| compound | case | method | remark | BE(Hf 4f7/2) relative to E_vac of the surface prior to adsorption (single-line experimental calibration) [eV] |
|---|---|---|---|---|
| hydroxyl-covered monoclinic HfO2(001) with a bridging OH density of 7.6 × 10¹⁴ cm⁻² | surface Hf atom (bonded to 6 O, and to N of the adsorbate; 1.1 Å below the adsorbate-free surface's top heavy atom) beside reacted Sn(NMe2)4 (turned into C8H25N4Sn (with H from the slab, on Hf and O)), coverage 0.95 per nm² | PBEsol ΔSCF on r²SCAN+rVV10 geometries | its lab check passed, but had no case like this; its calibration, in a metal, may not carry over; other products may be lower; less sure for a transition metal in a compound | 21.04 |